Calculated properties

Compound & System & Functional & Remark & Result \\
\hline
Si$_3$Ge (P-4m2) with a substitutional Zn concentration of 7.5×10²⁰/cm³ (2.08% of Si lattice sites) & ordered alloy host, neutral periodic dopants, site surrounded by 2 Si and 2 Ge, undoped r2SCAN lattice kept, Wyckoff site symmetry mm2, no SOC & DFT (r2SCAN) & not checked against measurements; another form is close in energy, and other methods may prefer it & ΔE$_{VBM}$ (doped minus undoped, host cores aligned) 0.237 eV; unfolded spectral weight of the valence band maximum 86 %; Zn character of the VBM 5.6 %; E$_C$(doped) − E$_C$(undoped) with the host cores aligned 0.081 eV; spectral weight retained by the conduction band edge 97 %; projection of the CBM state onto Zn 1.1 % \\
AlN(0001):H & reaction GaH(g) → GaH* (adsorption of a growth species), 3/4 ML H, 1.00 nm² supercell & RPBE//r2SCAN+rVV10 & not checked against measurements & energy change on adsorption ΔE -2.10 eV \\
a-InZnO (In:Zn = 5:1) & O atom (bonded to 3 In and 1 Zn; 3.69 Å from the defect) at an O vacancy (charge 0; the missing O was bonded to 3 In; nearest metals In at 1.5 Å, In at 1.9 Å, In at 2.7 Å, In at 2.8 Å and Zn at 2.9 Å) & HSE06 on r2SCAN geometries & such values missed their lab check; a learned potential made the glass; the sign means little, as η is near 1 & C_Q(¹⁷O) -2.32 MHz \\
gaseous AlMe(O2CH) & name: (formato)(methyl)aluminium & binary-encounter-Bethe (BEB) theory on G0W0 levels//ωB97X-D3(BJ) & not checked against measurements & ⟨σ$_{ion}$ v⟩ for Maxwellian electrons at kT_e = 2 eV 5.2e-16 m³/s; ⟨σ$_{ion}$ v⟩ for Maxwellian electrons at kT_e = 3 eV 3.1e-15 m³/s; ⟨σ$_{ion}$ v⟩ for Maxwellian electrons at kT_e = 5 eV 1.7e-14 m³/s; ⟨σ$_{ion}$ v⟩ for Maxwellian electrons at kT_e = 10 eV 8e-14 m³/s \\
hydroxylated β-Ga$_2$O$_3$(010) surface with 5.8 terminal and 5.8 bridging OH groups per nm² & Zr atom (in C9H17N2Zr; bonded to 2 N and 5 C, and to 3 O of the surface) of the adsorbed product of the step O-H* + ZrCp(NMe2)3 → O-Zr(C5H5)(NMe2)2* + HNMe2, at a coverage of 0.73/nm² & PBEsol ΔSCF on r2SCAN+rVV10 geometries & its lab check passed, but had no case like this; its calibration, in a metal, may not carry over; the product may have lower forms; less sure for a transition metal in a compound & Zr 3d5/2 binding energy (referenced to the vacuum level of the adsorbate-free surface, calibrated to one measured line) 185.83 eV \\
reaction H2O2* → 2 OH* on Ir(111) precovered with 1.9 hfac per nm² & 1.61 nm² cell, hfac: hexafluoroacetylacetonate & harmonic transition-state theory on rev-vdW-DF2 & this method missed its lab check on clean surfaces' barriers; the layer rearranges into a higher form than its reference, and a lower one may exist; the saddle has no imaginary mode on a rigid slab; the saddle is mainly another motion than the bond's breaking & 300 °C reverse rate constant per site at unit coverages, log10(k/s⁻¹) -8.4 \\
hydroxyl-covered (0001) face of alpha-Al$_2$O$_3$ with 15.3 bridged OH groups/nm² & band of the bend of OH bonded to two Al (the 5th highest in wavenumber of 7 such; 2 modes per cell) at the reacting site before the step O-H* + (O)2MoF4* → (O)3MoF3* + HF (earlier: MoF6 binds at O-H and loses F as HF, then the grafted group loses F as HF to another O-H), simulation cell of 1.4 nm² & rev-vdW-DF2 & not checked against measurements; less sure, as it couples to atoms that were held & infrared intensity per cell for polarization perpendicular to the surface 27 km/mol \\
monoclinic O$_2$Zr & complex of Ti replacing Zr and an O vacancy, charge +1, spin 1/2, on the O site with 3 Zr at a mean 2.09 Å, about C1 symmetry, nucleus: O with 1 Ti at 2.02 Å and 3 Zr at 2.15 to 2.27 Å, 2.02 Å from the atom with the most spin & DD-PBE0 on HSE06 geometries & - & ¹⁷O hyperfine coupling (A$_{xx}$ + A$_{yy}$ + A$_{zz}$)/3 -0.45 MHz; ¹⁷O anisotropic hfi parameter (A∥ − a)/2 -3.06 MHz; oxygen-17 quadrupole coupling constant (QCC) -0.77 MHz; Voronoi spin population of the atom 0.018 electrons \\